NiPt2Co (Pmmm, No. 47) by AM05 → electronic DOS in a window of about ±0.4 eV centered on the Fermi energy 1.291 states/eV per atom, spin polarization ratio near the Fermi energy -41.15 %, maximum local spin moment 1.856 μ_B
HfBiZn (P4/mmm), 1 + 1 superlattice by r2SCAN meta-GGA → electronic DOS in a window of about ±0.4 eV centered on the Fermi energy 0.562 states/eV per atom
C15 Zn2Mg by DFT (PBE) → electronic DOS in a window of about ±0.4 eV centered on the Fermi energy 0.262 states/eV per atom
Sn2CSi (P-4m2, No. 115) by DFT (PBEsol) → electronic DOS in a window of about ±0.4 eV centered on the Fermi energy 0.149 states/eV per atom